When a neutral Si vacancy defect (Vac_Si) (site 2 of 2) in Hf₃Si₃N₈ (space group C2) (28-atom cell, chemical potentials of the pure elements) is calculated with BLYP (remark: doubtful: it includes the strain energy of another functional's geometry), the energy of formation is 8.0 eV. When YAu2Si2 (space group I4/mmm) is calculated with SOGGA, the N(E) within ~0.4 eV of EF is 0.251 states/eV per atom.